Crystal; System; Functional; Mean length of the C-W bonds to the surface [Å]; Mean Bader charge of a molecule's largest adsorbed fragment [e]; Change in the cell's dipole moment from the uninhibited surface (positive if its positive end points outward) [e Å]
bare W(110); full inhibitor layer of C6H6 (bound by C6H6 → C6H5* + ½ H2), 1.48 nm² cell, 2.7 molecules per nm²; r2SCAN+rVV10; 2.38; -1.50; 1.20